formula & symmetry & system & theory & remark & result \\
\hline
NiCoFe$_2$Be$_2$Si$_2$ & P$\bar{4}$m2, No. 115 & 1/1 SL & rSCAN & - & density of states within about 0.4 eV of the Fermi level 0.261 states/eV per atom \\
GaIn$_2$AlN$_4$ & Cm, No. 8 & 1/1 SL & PBE0@PBE & - & calculated band gap 2.33 eV \\
Ni$_2$Pd$_2$Co$_2$FeMn & Pmmm, No. 47 & 2/2 SL & SevenNet-l3i5 (machine-learned potential) & - & volume 12.5 Å³/atom \\
WMoZr$_2$Ge$_4$Si$_4$ & Pmm2, No. 25 & 1/1 SL & PBE & - & formation energy -0.24 eV/atom \\
tungsten telluride & - & freestanding sheet, two monolayers in the same orientation, tellurium above tellurium & HSE06 & - & ionization potential 5.01 eV \\
lead(II) iodide & - & freestanding sheet, parallel-stacked bilayer with I directly above non-interfacial I & PBE+D3(BJ) & - & electron affinity 3.81 eV \\
AlCuPtAg & P4/mmm, No. 123 & 2/2 SL & PBE & doubtful: the k-mesh, or the interpolation on it, may be too coarse & density of states within about 0.4 eV of the Fermi level 0.273 states/eV per atom \\
ThPSe & P4/nmm, No. 129 & - & MACE-MPA-0 (machine-learned potential) & - & volume 23.1 Å³/atom \\
AlBNAs & P3m1 & - & PBE & - & formation energy -0.53 eV/atom \\
Bi2SeTe2 & - & sheet, two layers, turned 180°, Te over Te & PBE+D3(BJ) & - & calculated smallest direct gap 0.909 eV \\
ZnSiS3 & Cc & - & PBEsol & - & mean distance from Zn to its 4 nearest neighbours 2.336 Å \\
Mg$_3$Sb$_2$As$_2$P$_2$ & P$\bar{4}$2m, No. 111 & 2/2 SL & PBEsol & - & density of states within about 0.4 eV of the Fermi level 0.272 states/eV per atom \\
Al2NP & P3m1 & - & PET-MAD-S 1.6 (machine-learned potential) & - & shear modulus (Hill average) 67.59 GPa; Young's modulus (Hill average) 171.4 GPa; elastic constant C11 203.3 GPa; elastic constant C12 71.60 GPa; elastic constant C13 73.27 GPa; elastic constant C33 274.6 GPa \\
MoZr$_2$HfC$_4$ & Cm, No. 8 & - & r2SCAN & - & formation energy -0.37 eV/atom \\
Al$_2$In$_2$PNSb$_2$ & P3m1, No. 156 & 1/1 SL & PBE & - & formation energy -0.06 eV/atom \\
SnZrSe$_2$S$_2$ & P2/m, No. 10 & 2/2 SL & r²SCAN+rVV10 & - & density of states within about 0.4 eV of the Fermi level 0.133 states/eV per atom \\